1. orthorhombic ZrTiRu (space group Cmcm): DFT (r2SCAN) ε″ (interband, 3 eV) 20, ε″ (interband, 5 eV) 13